Calculated properties

* InGa4AlP6 [#25]: r2SCAN (remark: doubtful) me* 0.32 m_0
* Mg3Cd2HgSe6 [#156]: r2SCAN me* 0.14 m_0